* ordered Sc₃In₀.₅Al₁.₅ [P2₁/m]: r²SCAN Bader volume averaged over Sc sites 13.9 Å³, Bader volume averaged over In sites 35.2 Å³, Bader volume averaged over Al sites 30.6 Å³